Simulation summary

- Mg₂SiO₄ (#164), manganese atom occupying a silicon lattice site (Mn_Si), 1-in-6 replacement: PBEsol+SOC net spin magnetic moment per cell 2.999 μB, largest local spin magnetic moment μ_spin 2.511 μB, largest absolute orbital contribution to an atom's magnetic moment 0.033 μB
- InGa5P2As4 (Cm), neutral Ga-on-As antisite (site 2 of 4), 36-atom cell: TPSSh (remark: doubtful) net spin magnetic moment per cell 0.000 μB
- HMnOCl (#36), neutral oxygen vacancy (V_O), calculated in a cell of 32 atoms: GGA-PBEsol net spin magnetic moment per cell 0.000 μB, largest local spin magnetic moment μ_spin 4.236 μB
- Ag2CdSiSe4 (I-42m), Pt substituting for Ag, 1 in 8: MGGAC (remark: doubtful) net spin magnetic moment per cell 0.985 μB, largest local spin magnetic moment μ_spin 0.533 μB
- chalcopyrite AgGaS₂, niobium atom occupying a gallium lattice site (Nb_Ga), 1-in-8 replacement: r2SCAN+D3(BJ)-ATM net spin magnetic moment per cell 2 μB, largest local spin magnetic moment μ_spin 1.196 μB
- fcc Ir (Fm-3m), Co substituting for Ir, 6.25% Co: optB88-vdW (remark: doubtful) net spin magnetic moment per cell 1.389 μB, largest local spin magnetic moment μ_spin 1.119 μB
- PbZrO3 (Pbam), P substituting for O (site 5 of 5), 1 in 24: GGA-PBEsol (remark: doubtful) net spin magnetic moment per cell 0.500 μB, largest local spin magnetic moment μ_spin 0.195 μB
- CoP₂O₇ (#5), neutral antisite cobalt on the phosphorus sublattice (Co_P), calculated in a cell of 30 atoms: r²SCAN net spin magnetic moment per cell 9 μB, largest local spin magnetic moment μ_spin 2.460 μB
- alpha-PbBiVO₅, neutral bismuth vacancy (Vac_Bi), calculated in a cell of 32 atoms: r2SCAN+rVV10 net spin magnetic moment per cell 1 μB, largest local spin magnetic moment μ_spin 0.223 μB
- Rb₂KMnF₆ (#87), neutral rubidium vacancy (V_Rb), calculated in a cell of 30 atoms: r²SCAN net spin magnetic moment per cell 11 μB, largest local spin magnetic moment μ_spin 3.435 μB
- Li3VOF5 (P1), neutral F vacancy (site 3 of 5), 30-atom cell: r²SCAN net spin magnetic moment per cell 4 μB, largest local spin magnetic moment μ_spin 1.409 μB
- Na₂PbMnCl₆ (#146), neutral chlorine self-interstitial (Clᵢ), calculated in a cell of 30 atoms: PBEsol+U net spin magnetic moment per cell 14 μB, largest local spin magnetic moment μ_spin 4.604 μB
- zinc-blende BN, platinum atom occupying a boron lattice site (Pt_B), 1-in-27 replacement: GGA-PBEsol (remark: doubtful: the moment doesn't fit the electron count, so bands are partly filled on this k-mesh) net spin magnetic moment per cell 1.254 μB, largest local spin magnetic moment μ_spin 0.346 μB
- InGa₂Al₄N₇ (#160), neutral aluminum vacancy (V_Al) (site 3 of 4), calculated in a cell of 42 atoms: optB88-vdW (remark: doubtful: the moment doesn't fit the electron count, so bands are partly filled on this k-mesh) net spin magnetic moment per cell 2.75 μB, largest local spin magnetic moment μ_spin 0.439 μB
- In₃GaAl₄N₈ (#8), neutral aluminum vacancy (V_Al) (site 3 of 4), calculated in a cell of 32 atoms: r²SCAN net spin magnetic moment per cell 3 μB, largest local spin magnetic moment μ_spin 0.586 μB
- Ba2RuAlO6 (R-3m), neutral O vacancy (site 2 of 2), 40-atom cell: r2SCAN+D3(BJ) (remark: not the ground state) net spin magnetic moment per cell 10 μB, largest local spin magnetic moment μ_spin 1.629 μB
- InGaSSe (R3m), Co substituting for In (next to 1 Ga and 3 S), 25% Co: rVV10 (remark: doubtful: the moment doesn't fit the electron count, so bands are partly filled on this k-mesh) net spin magnetic moment per cell 1.188 μB, largest local spin magnetic moment μ_spin 0.941 μB
- MgZn2SeTe2 (P3m1), neutral H interstitial, 24-atom cell: optB88-vdW (remark: doubtful) net spin magnetic moment per cell 0.145 μB, largest local spin magnetic moment μ_spin 0.020 μB
- BaHfS₃ (#167), neutral sulfur vacancy (V_S), calculated in a cell of 30 atoms: r2SCAN+rVV10 (remark: doubtful) net spin magnetic moment per cell 0.437 μB, largest local spin magnetic moment μ_spin 0.031 μB
- Mn₃GaN (#166), oxygen atom occupying a nitrogen lattice site (O_N), 1-in-7 replacement: HSE03 net spin magnetic moment per cell 65.17 μB, largest local spin magnetic moment μ_spin 2.965 μB
- BaZnCr₂O₈ (#148), neutral chromium vacancy (V_Cr), calculated in a cell of 36 atoms: r2SCAN+rVV10 net spin magnetic moment per cell 6 μB, largest local spin magnetic moment μ_spin 1.434 μB
- K₂NaIrH₆ (#225), cadmium atom occupying an iridium lattice site (Cd_Ir), 1-in-4 replacement: LDA net spin magnetic moment per cell 1 μB, largest local spin magnetic moment μ_spin 0.079 μB
- ZnIn2Se4 (P-42m), P substituting for Se, 1 in 16: r²SCAN net spin magnetic moment per cell 1 μB, largest local spin magnetic moment μ_spin 0.473 μB
- Al3PO7 (R3m), neutral Al vacancy, 33-atom cell: mBJ net spin magnetic moment per cell 3 μB, largest local spin magnetic moment μ_spin 0.771 μB
- andalusite (Al₂SiO₅), chromium atom occupying a silicon lattice site (Cr_Si), 1-in-4 replacement: r²SCAN net spin magnetic moment per cell 2 μB, largest local spin magnetic moment μ_spin 1.642 μB
- NbOCl₂Br (#5), selenium atom occupying a bromine lattice site (Se_Br), 1-in-6 replacement: GGA-PBEsol net spin magnetic moment per cell 1 μB, largest local spin magnetic moment μ_spin 0.915 μB
- spinel Sc₂ZnO₄, indium atom occupying a zinc lattice site (In_Zn), 1-in-4 replacement: LDA (remark: doubtful) net spin magnetic moment per cell 0.000 μB, largest local spin magnetic moment μ_spin 0.000 μB
- hexagonal YGaO₃ (#185), rhenium atom occupying a gallium lattice site (Re_Ga), 1-in-6 replacement: r2SCAN+rVV10 net spin magnetic moment per cell 4 μB, largest local spin magnetic moment μ_spin 2.046 μB
- Si2SSe3 (Cm), Sb substituting for Se (site 3 of 3), 1 in 18: rVV10 net spin magnetic moment per cell 1 μB, largest local spin magnetic moment μ_spin 0.297 μB
- 4H-ZnS, scandium atom occupying a zinc lattice site (Sc_Zn) (site 2 of 2), 1-in-16 replacement: OFR2 (remark: doubtful: the moment doesn't fit the electron count, so bands are partly filled on this k-mesh) net spin magnetic moment per cell 0.891 μB, largest local spin magnetic moment μ_spin 0.519 μB
- zinc-blende SiGe, sodium atom occupying a silicon lattice site (Na_Si), 1-in-27 replacement: GGA-PBEsol (remark: doubtful) net spin magnetic moment per cell 0.245 μB, largest local spin magnetic moment μ_spin 0.034 μB
- TmNi₄Au (#216), neutral antisite gold on the thulium sublattice (Au_Tm), calculated in a cell of 24 atoms: HSE (remark: doubtful) net spin magnetic moment per cell 16.94 μB